With PBE0-D3(BJ)/SMD//B3LYP-D4, we obtain for water attack that cleaves the Zr–N bond of the oxidized zirconium nitride surface model Zr(OH)3-NHZr(OH)3 in an aqueous medium (pure-water hydrolysis, 3 explicit water molecules added) (remark: this method missed its lab check; the change with temperature is unreliable; rough, as its top isn't a saddle; the metal has fewer neighbors than in many solids, so may react far more easily than its film; the metal may hold too few waters; ωB97M-V's barriers on metals are below measured ones; forms with a further bridge, which can be much lower, were left out) a log10 of the Eyring rate per bond in s⁻¹ (80 °C, in pure water) of 7.3 and a log10 of the Eyring rate per bond in s⁻¹ (160 °C, in pure water) of 8.6.
With PBE0-D3(BJ)/SMD//B3LYP-D4, we obtain for the aqueous oxidation of the Si-P bond of SiH2(OH)-PH2 (a cluster model of phosphorus-doped silicon) by HO2⁻ (stepwise oxidative pathway, 1 M etchant, 3 added explicit waters) (remark: this method missed its lab check; the change with temperature is unreliable) a log10 of the Eyring rate per bond in s⁻¹ (80 °C, 1 mol/L of etchant) of 6.5.